Simulation summary

BiZn2VO6 (space group P-1) was studied in DFT (r2SCAN), where its distance to the next valence band equals 0.01 eV.

RbNa6SbO6 (space group R-3m) was studied in DFT (r2SCAN), where its distance to the next valence band equals 0.00 eV.

Ag8SiS6 (space group Pmn2_1) was studied in DFT (r2SCAN), where its distance to the next valence band equals 0.03 eV.

Within r2SCAN+rVV10, MgAl2Te2Se2 (space group P1) is found to have a distance to the next valence band of 0.19 eV.

La2ZnPtO6 (space group R-3) was studied in DFT (r2SCAN), where its distance to the next valence band equals 0.30 eV.

Cs3Tb2YSe6 (space group C2/m) was studied in r2SCAN+rVV10, where its distance to the next valence band equals 0.00 eV.

Ho3NSe3 (space group C2/c) was studied in DFT (r2SCAN), where its distance to the next valence band equals 0.14 eV.

Within r2SCAN+rVV10, C6H4BF3N2Se (space group P-1) is found to have a distance to the next valence band of 0.14 eV.

Within DFT (r2SCAN), Ba2PN3 (space group Cmcm) is found to have a distance to the next valence band of 0.01 eV.

Within DFT (r2SCAN), K2SnF6 (space group P4_2/mnm) is found to have a distance to the next valence band of 0.00 eV.

LiCuF2 (space group R-3m) was studied in DFT (r2SCAN), where its distance to the next valence band equals 0.87 eV.

C32H22As2N4O2 (space group P-1) was studied in r2SCAN+rVV10, where its distance to the next valence band equals 0.13 eV.

YAgTe2O8 (space group I-4) was studied in DFT (r2SCAN), where its distance to the next valence band equals 0.18 eV.

Within r2SCAN+rVV10, C5H3BrO2 (space group Pna2_1) is found to have a distance to the next valence band of 0.00 eV.

Rb3ZnH5 (space group I4/mcm) was studied in DFT (r2SCAN), where its distance to the next valence band equals 0.77 eV.

KAuF6 (space group R-3m) was studied in DFT (r2SCAN), where its distance to the next valence band equals 0.13 eV.

C18H20Li2O12 (space group P-1) was studied in r2SCAN+rVV10, where its distance to the next valence band equals 0.93 eV.

Na2TbDyTe4 (space group P2/m) was studied in r2SCAN+rVV10, where its distance to the next valence band equals 0.00 eV.

Within DFT (r2SCAN), Na3Ga3Te2O12 garnet is found to have a distance to the next valence band of 0.00 eV.

Within r2SCAN+rVV10, C14H12N2O5S (space group P2_1) is found to have a distance to the next valence band of 0.00 eV.

Within DFT (r2SCAN), cubic double perovskite Sr2InSbO6 is found to have a distance to the next valence band of 0.00 eV.

C4H17N8O4PS2 (space group P-1) was studied in r2SCAN+rVV10, where its distance to the next valence band equals 0.11 eV.

Within DFT (r2SCAN), La3Si2O8Cl (space group C2/c) is found to have a distance to the next valence band of 0.00 eV.

Within r2SCAN+rVV10, RbTlCu2Br4 (space group I222) is found to have a distance to the next valence band of 0.33 eV.

Within r2SCAN+rVV10, Sr4SnTe5 (space group I4/mmm) is found to have a distance to the next valence band of 1.07 eV.

Within r2SCAN+rVV10, Tl3TaSeS3 (space group R3m) is found to have a distance to the next valence band of 0.23 eV.

C4H2ClF6N3O (space group P-1) was studied in r2SCAN+rVV10, where its distance to the next valence band equals 0.01 eV.

Within r2SCAN+rVV10, C8H10O8P2U (space group P2_1/c) is found to have a distance to the next valence band of 0.14 eV.

C20H12Cl2N2 (space group P-1) was studied in r2SCAN+rVV10, where its distance to the next valence band equals 0.03 eV.

Within DFT (r2SCAN), Na4BaPd3F12 (space group Im-3) is found to have a distance to the next valence band of 0.01 eV.

Within r2SCAN+rVV10, MgCd3Se4 (space group P-43m) is found to have a distance to the next valence band of 0.00 eV.

C12H14N2S6 (space group P-1) was studied in r2SCAN+rVV10, where its distance to the next valence band equals 0.17 eV.